Relaxed structures from a DFT study of the gas-phase addition MoO2(acac)2 + H2O → MoO(acac)2(OH)2; acac: acetylacetonate

They can include metastable forms and fragments. Learned potentials proposed many of the starting structures.

A free molecule (10 C, 16 H, 1 Mo and 7 O atoms, singlet), relaxed in ωB97X-D3(BJ):
34
pbc="F F F"
Mo 0.156 0.696 -1.739
C -3.936 -0.67 -0.858
H -4.422 -0.039 -1.618
H -3.815 -1.673 -1.292
H -4.573 -0.721 0.035
C -2.575 -0.09 -0.565
O -1.767 -0.148 -1.537
C -2.309 0.443 0.712
H -3.112 0.407 1.449
C -1.096 1.029 1.092
C -0.918 1.565 2.49
H -0.045 1.075 2.949
H -0.694 2.641 2.43
H -1.804 1.409 3.12
O -0.083 1.151 0.333
C 4.109 0.355 0.201
H 4.731 0.253 -0.701
H 4.075 1.425 0.461
H 4.563 -0.208 1.027
C 2.712 -0.114 -0.107
O 2.163 0.482 -1.101
C 2.121 -1.137 0.623
H 2.662 -1.595 1.45
C 0.919 -1.708 0.168
C 0.381 -2.972 0.786
H -0.619 -2.762 1.195
H 0.263 -3.733 0
H 1.032 -3.359 1.582
O 0.237 -1.243 -0.788
O -1.169 2.021 -2.136
H -0.715 2.847 -2.353
O 1.115 2.336 -2.129
H 2.061 2.173 -2.025
O 0.355 -0.134 -3.153
